Relaxed structures from a DFT study of the gas-phase protolysis Mo(CH3O)2Cl3 + CH3OH → Mo(CH3O)3Cl2 + HCl

They can include metastable forms and fragments. Learned potentials proposed many of the starting structures.

A free molecule (2 C, 3 Cl, 6 H, 1 Mo and 2 O atoms, doublet), relaxed in ωB97X-D3(BJ):
14
pbc="F F F"
Mo -0.288 -0.592 0.744
C -1.377 2.259 0.456
H -1.713 2.051 -0.572
H -2.201 2.67 1.057
H -0.533 2.964 0.447
O -0.965 1.045 1.056
C 1.905 -1.446 -1.22
H 2.331 -2.458 -1.265
H 1.236 -1.267 -2.076
H 2.714 -0.7 -1.204
O 1.153 -1.344 -0.024
Cl -1.815 -2.16 1.217
Cl 0.686 -0.676 2.839
Cl -1.131 -0.345 -1.454

A free molecule (3 C, 2 Cl, 9 H, 1 Mo and 3 O atoms, doublet), relaxed in ωB97X-D3(BJ):
18
pbc="F F F"
Mo 0.692 -0.125 0.329
C 0.891 2.524 -1.213
H 1.002 3.333 -0.474
H 1.545 2.72 -2.075
H -0.16 2.454 -1.537
O 1.278 1.296 -0.633
C -0.013 -2.265 -1.619
H 0.483 -3.182 -1.971
H -0.191 -1.588 -2.467
H -0.978 -2.518 -1.156
O 0.858 -1.662 -0.668
C -1.397 -0.171 2.58
H -1.645 -1.036 3.213
H -1.221 0.711 3.215
H -2.215 0.033 1.872
O -0.224 -0.475 1.854
Cl -1.449 0.346 -0.628
Cl 2.744 -0.394 1.377

The reactants' complex (3 C, 3 Cl, 10 H, 1 Mo and 3 O atoms, doublet), relaxed in ωB97X-D3(BJ):
20
pbc="F F F"
Mo -0.11 0.002 -0.657
C -2.503 1.01 0.936
H -2.488 0.254 1.737
H -2.723 2.006 1.347
H -3.26 0.734 0.183
O -1.245 1.045 0.308
C 0.816 -2.711 -1.697
H 0.713 -3.279 -0.759
H -0.054 -2.903 -2.346
H 1.748 -2.981 -2.216
O 0.848 -1.336 -1.399
Cl -1.893 -0.602 -1.982
Cl -0.509 -1.614 1.118
Cl 0.678 1.691 -2.019
C 1.744 1.83 1.225
H 0.843 2.223 1.719
H 2.597 1.819 1.918
H 1.978 2.437 0.344
O 1.506 0.491 0.75
H 1.312 -0.116 1.487
